MnTaTe (F-43m), (211) surface, no spin | r²SCAN+rVV10 (remark: may be polar) | surface energy: 2.2 J m-2
CdZn2TeIBr3 (P3m1) | r2SCAN meta-GGA | compression modulus: 17 GPa
Ba4LaO5 (I4) | r²SCAN with the coupling to phonons | linear specific heat coefficient γ_el (r2SCAN, incl. any SOC correction): 6.68 mJ/(mol K²)
Mo2V3W6(010) surface (C2/m) | r2SCAN meta-GGA | work function φ: 4.8 eV
sulvanite-type Cu3TaTe4, temperature: 900, bands: hse06, carriers: electrons, doping: 19 | r²SCAN's bands fitted to HSE06's (with spin-orbit coupling) | HSE06 band gap of the underlying bands, including spin–orbit coupling: 1.65 eV
InNb6Si (Pmna) | r2SCAN meta-GGA | spread of SC gap Δ(k) over the FS, r2SCAN: 31 % | intrinsic coherence length ξ_0 from r²SCAN: 5 nm | London magnetic penetration depth of the defect-free crystal from r2SCAN: 100 nm | λ_ep⟨(ħω)²⟩ with the r²SCAN functional: 453 meV² | logarithmic moment ω_log of the Eliashberg spectral function at the r2SCAN level: 14.8 meV
NbMo2C2 (Cmcm), (023) surface | DFT (PBEsol) | work function φ: 4.7 eV
AsCu2PS2(10-10) surface (P31) | r2SCAN meta-GGA (remark: may be polar) | surface energy: 0.5 J m-2
GeO11Ti2V2 (C2/c) | a learned potential, on a structure that the potential relaxed and DFT didn't | volume of the MLFF-optimized structure without DFT optimization: 10.02 A^3/atom | formation energy from a machine-learning potential on its own relaxed structure without DFT relaxation: -2.581 eV atom⁻¹ | MLIP energy above competing phases (MLIP-relaxed structure, no DFT relaxation): 38 meV/atom
O4ScTa (P-421m) | r2SCAN meta-GGA | density ρ: 6.78 g cm⁻³ | E_compound − E_competing phases: 19 meV/atom | cohesive energy per atom: 7.35 eV atom⁻¹
H6OsYb2 (Fm-3m), temperature: 300 | Boltzmann equation in r²SCAN | lattice thermal conductivity (κ_xx + κ_yy + κ_zz)/3 at 300 K in r2SCAN: 8.97 W m⁻¹ K⁻¹ | lowest directional κ_L at 300 K (r2SCAN, phonon BTE): 8.97 W m⁻¹ K⁻¹ | max/min LTC anisotropy at 300 K (DFT-r2SCAN + BTE): 1.00 | r2SCAN average phonon linewidth-to-frequency ratio at 300 K: 3.9 % | ratio of coherence conductivity κ_c to total lattice thermal conductivity κ_L at 300 K (BTE with the r2SCAN functional): 2.00 %
NiO8Pd3 (R-3m) | r2SCAN meta-GGA | rigidity modulus: 53 GPa | Young's modulus: 135 GPa